{"formula": "transition state of the gas-phase protolysis MoO2(acac)2 + H2O2 → MoO2(acac)(OOH) + Hacac", "case": "singlet path; Hacac: acetylacetone (enol), acac: acetylacetonate", "xc": "ωB97X-D3(BJ)", "H-O distance (forming bond) [Å]": 1.24, "H-O Mayer bond order (forming bond)": 0.48}
{"formula": "TaH(CH3O)4 + H2 → TaH2(CH3O)3 + CH3OH TS (protolysis, gas phase)", "case": "singlet PES", "xc": "ωB97X-D3(BJ)", "H-O distance (forming bond) [Å]": 1.23, "H-O Mayer bond order (forming bond)": 0.39}
{"formula": "Ta(CH3O)2(NH2)3 + NH3 → Ta(CH3O)(NH2)4 + CH3OH TS (protolysis, gas phase)", "case": "singlet PES", "xc": "ωB97X-D3(BJ)", "H-O distance (forming bond) [Å]": 1.16, "H-O Mayer bond order (forming bond)": 0.54}
{"formula": "transition state of the gas-phase silylation Ir(hfac)(CO)2 + SiH4 → Ir(SiH3)(CO)2 + Hhfac", "case": "singlet path, step 1 of 2; Hhfac: hexafluoroacetylacetone (enol), hfac: hexafluoroacetylacetonate", "xc": "ωB97X-D3(BJ)", "H-O distance (bond that the reaction forms) [Å]": 2.46, "H-O Mayer bond order (bond that the reaction forms)": 0.00}
{"formula": "gas-phase addition of H2O to W((CH3)3CN)2(N(CH3)2)2 giving W((CH3)3CNH)((CH3)3CN)(N(CH3)2)2(OH)", "xc": "ωB97X-D3(BJ)", "H-O distance (broken bond, in the product) [Å]": 3.65, "H-O Mayer bond order (broken bond, in the product)": 0.00, "W-O distance (new bond in the product) [Å]": 2.00, "W-O Mayer bond order (new bond in the product)": 0.77, "H-N distance (new bond in the product) [Å]": 1.01, "H-N Mayer bond order (new bond in the product)": 0.93}